[DFT (PBEsol)] ZnGaPS (space group R3m), -1.5% biaxial strain in the (0001) plane, other dimensions held (remark: without LO-TO splitting): highest-frequency Γ mode without LO–TO splitting = 387 cm^-1